Calculated properties

According to DFT (r2SCAN), Ru1 Sb2 Zr6 in I4/mmm, no. 139 has a magnetic moment of 0.00 μB/atom.

At the DFT (r2SCAN) level, Ba1 Bi1 I1 S2 in P212121, no. 19 shows a magnetic moment of 0.00 μB/atom.

According to r2SCAN+rVV10, Ag1 S2 Sb1 in Cmc21, no. 36 has a magnetic moment of 0.00 μB/atom.

At the DFT (r2SCAN) level, Ir15 Li2 Mo3 in P2/m, no. 10 shows a magnetic moment of 0.00 μB/atom.

According to hybrid DFT (HSE06), Bi2 Mo1 O8 Zr1 in C2, no. 5 has a magnetic moment of 0.00 μB/atom.

According to DFT (r2SCAN), beta′-AgZn in Pm-3m, no. 221 has a magnetic moment of 0.00 μB/atom.

According to DFT (r2SCAN), NaPd2H2 in I4/mmm has a magnetic moment of 0.00 μB/atom.

According to r2SCAN+rVV10, As2 Ca1 In2 in P63/mmc, no. 194 has a magnetic moment of 0.00 μB/atom.

According to DFT (r2SCAN), In3 Lu1 in Pm-3m, no. 221 has a magnetic moment of 0.00 μB/atom.

According to DFT (r2SCAN), Dy4 S6 Ti1 in C2/m, no. 12 (remark: 4f moments left out) has a magnetic moment of 0.17 μB/atom.

According to DFT (r2SCAN), Al1 La1 O5 Sr2 in Fmmm, no. 69 has a magnetic moment of 0.00 μB/atom.

According to rev-vdW-DF2, Bi2 Ge1 I2 in R-3m, no. 166 has a magnetic moment of 0.00 μB/atom.